Q: What does r²SCAN give for PbSnHg₂Se₄ (R3m)?
A: The E_form is -0.33 eV/atom.

Task: estimate the GGA-PBEsol result for Cu₄AlGa (Pmmm).
Answer: E_form -0.15 eV/atom

Task: estimate the r²SCAN result for MgBi₄O₈ (P-1).
Answer: E_form -1.42 eV/atom

Q: What does SOGGA give for CoAu₂CuBi₂ (C2/m) (remark: doubtful: it includes the strain energy of another functional's geometry)?
A: The E_form is 0.10 eV/atom.